First-principles data

Task: estimate the HISS+SOC result for ZrTaVSi6 [P2].
Answer: electronic density of states near the Fermi level (within about 0.2 eV) 0.192 states/eV per atom

Task: estimate the DFT (LDA) result for TaIrCoAl [P4mm].
Answer: electronic density of states near the Fermi level (within about 0.2 eV) 0.596 states/eV per atom and average v_F 4.627 10⁵ m/s

Q: What does MS-PBEl give for Ir2In3 [P-3m1]?
A: The electronic density of states near the Fermi level (within about 0.2 eV) is 0.588 states/eV per atom.

Q: What does DFT-r2SCAN give for KSrHf₂O₆ [P4/mmm] (same cell size and shape as KSrNb₂O₆)?
A: The electronic density of states near the Fermi level (within about 0.2 eV) is 0.643 states/eV per atom.